Simulation summary

According to rev-vdW-DF2, a neutral W interstitial (W_i) in ordered W0.75Mo0.25Se0.5Te1.5 [P3m1, trigonal] (36 atoms per supercell, pure elements as reference) (remark: doubtful: the cells may differ in a second way, such as a distortion that only some of them made, so their differences needn't come from the stated change) has a defect formation energy of 3.3 eV.